DFT results

* β-beryllium oxide, +1% uniaxial strain parallel to [110]: DFT-LDA energy difference ΔE with respect to the unstrained lattice 0.653 meV atom⁻¹, uniaxial stress σ (positive in tension) 3.474 GPa
* trigonal InAl5As3P3 (P3m1), -2% (0001) biaxial strain: r²SCAN energy difference ΔE with respect to the unstrained lattice 10.18 meV atom⁻¹, direction-averaged in-plane stress σip (positive for tension) -3.720 GPa
* orthorhombic Sr2CdO3 (Imm2), +0.8% (001) biaxial strain: OFR2 energy difference ΔE with respect to the unstrained lattice 1.085 meV atom⁻¹, direction-averaged in-plane stress σip (positive for tension) 1.489 GPa
* rhombohedral HfS2 (hafnium disulfide) (R-3m), -0.5% uniaxial strain parallel to [0001]: r²SCAN+D3(BJ) energy difference ΔE with respect to the unstrained lattice 0.101 meV atom⁻¹, uniaxial stress σ (positive in tension) -0.175 GPa
* tetragonal LiSr2AgO4 (P4/mmm), +3% uniaxial strain parallel to [001]: r²SCAN+rVV10 energy difference ΔE with respect to the unstrained lattice 6.081 meV atom⁻¹, uniaxial stress σ (positive in tension) 4.697 GPa
* monoclinic Rb2NaInI4 (P2/m), -0.75% (100) biaxial strain: r²SCAN energy difference ΔE with respect to the unstrained lattice 0.247 meV atom⁻¹, direction-averaged in-plane stress σip (positive for tension) -0.120 GPa
* In2Al2P3As (R3m), +1.5% biaxial strain in the (0001) plane: PET-OMAD-S (machine-learned potential) energy difference ΔE with respect to the unstrained lattice 4.584 meV atom⁻¹, direction-averaged in-plane stress σip (positive for tension) 2.043 GPa
* wurtzite aluminum arsenide, [0001] axis strained by +2.4%, remaining dimensions unchanged: GFN1-xTB (tight binding) energy difference ΔE with respect to the unstrained lattice 5.009 meV atom⁻¹, uniaxial stress σ (positive in tension) 3.011 GPa
* cubic Sc4PSe3 (Pm-3m), -1% (111) biaxial strain: GGA-PBEsol energy difference ΔE with respect to the unstrained lattice 1.712 meV atom⁻¹, direction-averaged in-plane stress σip (positive for tension) -1.449 GPa
* tetragonal BeCdGe2As4 (I-4), +2% uniaxial strain parallel to [001]: GGA-PBEsol energy difference ΔE with respect to the unstrained lattice 2.007 meV atom⁻¹, uniaxial stress σ (positive in tension) 1.478 GPa
* monoclinic Ag2InGaSe2Te2 (C2), +3% (001) biaxial strain, out-of-plane dimension fixed: GGA-PBEsol energy difference ΔE with respect to the unstrained lattice 16.71 meV atom⁻¹, direction-averaged in-plane stress σip (positive for tension) 2.924 GPa
* tetragonal Na2HgSe2 (I4/mmm), +1.6% (001) biaxial strain, out-of-plane dimension fixed: GGA-PBEsol energy difference ΔE with respect to the unstrained lattice 2.274 meV atom⁻¹, direction-averaged in-plane stress σip (positive for tension) 0.749 GPa
* rhombohedral Na2SnTeO6 (R3), +1% uniaxial strain parallel to [0001]: GGA-PBEsol energy difference ΔE with respect to the unstrained lattice 0.320 meV atom⁻¹, uniaxial stress σ (positive in tension) 0.771 GPa
* BaLa2SnO6 (R3), -1.5% uniaxial strain along [0001]: r²SCAN+SOC energy difference ΔE with respect to the unstrained lattice 0.810 meV atom⁻¹, uniaxial stress σ (positive in tension) -1.015 GPa
* BaSiN2 (I-42d), +0.8% biaxial strain in the (110) plane: PET-OMat-S (machine-learned potential) energy difference ΔE with respect to the unstrained lattice 0.818 meV atom⁻¹, direction-averaged in-plane stress σip (positive for tension) 1.129 GPa
* hexagonal LiSrP (P-6m2), +1.2% (11-20) biaxial strain: r²SCAN energy difference ΔE with respect to the unstrained lattice 2.155 meV atom⁻¹, direction-averaged in-plane stress σip (positive for tension) 1.242 GPa